Calculated properties

## CH3C(C)NH on Rh(111)
rev-vdW-DF2 results
net Bader charge on the adsorbate: -0.34 e
work function change on adsorption (one adsorbate per 1.01 nm²): -1.10 eV
highest harmonic wavenumber of the adsorbate: 3395 cm-1